{"formula": "gas-phase dissociative ionization e⁻ + TiCl2(OtBu) → TiCl2 + OtBu⁺ (rearranged) + 2 e⁻", "xc": "ωB97M-V//ωB97X-D3(BJ)", "remark": "not checked against measurements", "thermodynamic threshold energy at 0 K [eV]": 10.41}
{"formula": "α-Al₂O₃(0001), hydroxylated, 15.3 bridging OH groups/nm²", "case": "reaction O-H* + HfBr4 → O-HfBr3* + HBr (first ligand exchange), lateral cell area of 1.37 nm²", "xc": "r2SCAN+rVV10", "r(Hf-O), bond formed, in the product geometry [angstrom]": 1.97}